Calculated properties

crystal; symmetry; system; theory; remark; result
Ni1 Pt3 Si4; Pm; -; PET-MAD-S 1.6 (machine-learned potential); -; atomic volume 14.3 Å³/atom
B1 C3 V6; P3̄m1; -; GGA-PBE; -; net magnetic moment μ 0.00 μB per atom
TaAs₂ (tantalum diarsenide); I4/mmm; -; rev-vdW-DF2; -; "density of states within about 0.2 eV of the Fermi energy 0.470 states/eV per atom; average Fermi velocity 8.737 10⁵ m/s"
Ge3 Si5 Sn2; R3m; -2.4% uniaxial strain along [0001]; GGA-PBEsol; -; "density of states within about 0.2 eV of the Fermi energy 0.058 states/eV per atom; E(ε) − E(0) 6.164 meV/atom; uniaxial stress (+ tensile, − compressive) -3.372 GPa"
In2 Mn1 Na3; Fd3̄m; -; GGA-PBE; -; length of lattice vector a 13.63 Å
BaTiTe2H2; Pmm2; -; GLLB-SC; -; reciprocal of the direction-averaged inverse hole effective mass 0.359 m₀
C1 N2 Ti3; P3̄m1; -; MS2; -; density of states within about 0.4 eV of the Fermi energy 0.335 states/eV per atom
Al1 In1 O6 Zn3; R3m; at 10 GPa; r²SCAN; -; computed E_g 0.00 eV
InAlO3; R3; -; SevenNet-0+D3(BJ) (machine-learned potential); -; "G_H 75.46 GPa; polycrystalline Young's modulus (Hill) 198.4 GPa; maximum zone-centre phonon frequency ω_max of the modelled cell 668.3 cm^-1; ΔE relative to the R32 ordered structure (75% unlike pairs) 1.733 meV/atom; Poisson's ratio ν_H in the Hill approximation 0.315; longitudinal acoustic velocity (polycrystalline average) 6.860 km/s"
Al5 As2 P3; I4̄m2; -; GGA-PBEsol; -; "reciprocal of the direction-averaged inverse hole effective mass 0.317 m₀; G_H 43.23 GPa; polycrystalline Young's modulus (Hill) 110.1 GPa; C11 147.7 GPa; C12 34.22 GPa"
Al2 In1 P3; I4̄m2; -; PET-OMAD-S (machine-learned potential); -; bulk elastic modulus 77 GPa
B1 Bi1 O4; I4̄; -; HSE06@PBE; -; computed direct band gap 2.679 eV
MoSe2; -; sheet, +2% biaxial strain in its plane; LAK; -; computed E_g 1.23 eV
Mo3 O12 W1; Pm; +1.5% biaxial strain in the (001) plane; r2SCAN+rVV10; -; reciprocal of the direction-averaged inverse hole effective mass 1.808 m₀
Ge1 O8 Ti1 Zr2; Cm; -3.6% biaxial strain in the (010) plane; rigid-ion Morse (force field); doubtful: it relaxed to a cell whose proportions differ from the given one's by over 8%; atomic volume 12.1 Å³/atom
In1 O8 Sb1 Si2; I4̄m2; -; PET-MAD-S 1.6 (machine-learned potential); -; "C44 97.17 GPa; Poisson's ratio ν_H in the Hill approximation 0.292; longitudinal acoustic velocity (polycrystalline average) 7.848 km/s; shear sound speed (polycrystalline) 4.254 km/s; Debye temperature from elastic constants 641.4 K"
Fe1 Ir2 Sn1; Fm3̄m; -; GGA-PBEsol; -; "ρ_calc 15.47 g/cm3; mean nearest-neighbour distance 2.691 Å; length of lattice vector a 6.214 Å; average of the 8 shortest interatomic distances from the Ir site 2.691 Å"
Hf1 Mo1 Si6 V1; P2; -; MS2; doubtful: it includes the strain energy of another functional's geometry; formation energy -0.32 eV atom⁻¹
Nb2W; Fmmm; -; GGA-PBEsol; -; atomic volume 16.8 Å³/atom
Mo1 S9 W2; Cmmm; at 4.5 GPa; PET-OMAD-S (machine-learned potential); -; atomic volume 25.5 Å³/atom
Co1 Ni1 Te2; P3̄m1; -2% uniaxial strain along [0001]; GGA-PBE; -; computed E_g 0.00 eV
half-Heusler MgNiBi; -; -; GGA-PBE; -; lowest zone-center optical phonon frequency (negative if imaginary) 147.0 cm^-1
Ba1 Ca1 O8 W2; I4̄; at 15 GPa; PET-OMat-S (machine-learned potential); -; atomic volume 13.2 Å³/atom
Al2 As1 In1 Sb2; Imm2; -; PET-OMat-S (machine-learned potential); -; atomic volume 29.8 Å³/atom